Q: What does PBE0-D3(BJ)//ωB97X-D3(BJ) give for NH2⁻ formation from TiF3(NH2) by gas-phase DEA with loss of neutral TiF3 (remark: not checked against measurements)?
A: The 0 K thermochemical threshold energy is 2.91 eV.

Q: What does ωB97M-V//ωB97X-D3(BJ) give for the gas-phase dissociative ionization e⁻ + IrCp(cod) → IrCp + cod⁺ + 2 e⁻ (cod: 1,5-cyclooctadiene) (remark: not checked against measurements)?
A: The 0 K thermochemical threshold energy is 13.68 eV.

Q: What does CCSD(T)//ωB97X-D3(BJ) give for the gas-phase dissociative electron attachment e⁻ + AlH3(NEtMe2) → AlH2(NEtMe2) + H⁻ (remark: not checked against measurements)?
A: The 0 K thermochemical threshold energy is 3.03 eV.

Q: What does PBE0-D3(BJ)//ωB97X-D3(BJ) give for the gas-phase dissociative ionization e⁻ + SnCl3(OiPr) → SnCl3⁺ + OiPr + 2 e⁻ (remark: not checked against measurements)?
A: The 0 K thermochemical threshold energy is 11.65 eV.

Q: What does PBE0-D3(BJ)//ωB97X-D3(BJ) give for the gas-phase dissociative electron attachment e⁻ + ZrFCl2 → ZrFCl + Cl⁻ (remark: not checked against measurements)?
A: The 0 K thermochemical threshold energy is 1.77 eV.

Q: What does B2GP-PLYP-D3(BJ)//ωB97X-D3(BJ) give for the gas-phase dissociative ionization e⁻ + Hf(CF3)(OMe)3 → Hf(CF3)(OMe)2⁺ (rearranged) + OCH3 + 2 e⁻ (remark: not checked against measurements)?
A: The 0 K thermochemical threshold energy is 10.23 eV.

Q: What does B2GP-PLYP-D3(BJ)//ωB97X-D3(BJ) give for the gas-phase dissociative ionization e⁻ + Fe(CO)3(NCMe) → Fe(CO)2(NCMe) + CO⁺ + 2 e⁻ (NCMe: acetonitrile) (remark: not checked against measurements; spin-contaminated; a ground state's spin is unsure; an electronic state is unsure)?
A: The 0 K thermochemical threshold energy is 16.01 eV.

Q: What does B2GP-PLYP-D3(BJ)//ωB97X-D3(BJ) give for the gas-phase ion-pair formation e⁻ + ZrMeCl3 → ZrCl3⁺ + CH3⁻ + e⁻ (remark: not checked against measurements)?
A: The 0 K thermochemical threshold energy is 10.87 eV.